DFT results

Crystal	Symmetry	System	Theory	on-site spring constant k_min of oxygen in the most compliant direction [eV/Å²]	Intermediate principal on-site spring constant k_mid of oxygen [eV/Å²]	O self-force constant along the stiffest principal axis [eV/Å²]
IGZO	R3m	ordered model, O site coordinated by 1 Zn and 3 In	DFT (r2SCAN)	9.9	9.9	16.4